DFT results

When the reaction Al(CH3)(Cp)* → Al(Cp)* + CH3* on Al-terminated Al3Ti(110) is calculated with harmonic transition-state theory on r2SCAN+rVV10//rev-vdW-DF2 (remark: the same calculation in rev-vdW-DF2 missed its lab check on barriers), the lg(k_fwd/s⁻¹) at 200 °C is 11.5, the lg(k_fwd/s⁻¹) at 300 °C is 11.7, the lg(k_fwd/s⁻¹) at 400 °C is 11.9 and the log10 of the reverse reaction rate per site in s⁻¹ at unit coverages and 300 °C is 10.9.
We ran r2SCAN-D4//PBE0-D3(BJ) on the gas-phase reaction In(hfac) + H2O → In(OH) + Hhfac (hfac: hexafluoroacetylacetonato) (remark: not checked against measurements) and found that its enthalpy of reaction at 298 K is 95.7 kJ mol⁻¹.
We ran ωB97M-V/C-PCM//B3LYP-D4 on the aqueous cleavage of the Si-O bond of Si(CH3)-O at a corner of the cage Si4O6, whose other corners bear H (a cluster model of a low-k organosilicate) by HF with H3O⁺ (+3 explicit H2O, [preassociated etchant] = 1 M, direct path, no adduct, not the lowest found) (remark: this method missed its lab check) and found that its Gibbs free energy of activation ΔG‡ at 25 °C for the greatest climb from the reactants or any previously reached minimum is 88.8 kJ mol⁻¹.
We ran DFT (r2SCAN) on an O atom (bonded to 2 In and 2 Zn; 3.77 Å from the defect) at interstitial H (charge -1; as a hydroxyl; nearest metals Zn at 2.3 Å, Zn at 2.4 Å, In at 2.5 Å, Zn at 2.8 Å and Zn at 3.1 Å) in amorphous oxide with a metal composition of In:Ga:Zn = 1:1:2 (remark: such values missed their lab check; a learned potential made the glass; metals trap two of the electrons, and in HSE06 such forms are almost never as stable as charge +1) and found that its ¹⁷O QCC (C_Q) is -1.83 MHz and its asymmetry parameter η of the electric field gradient tensor is 0.67.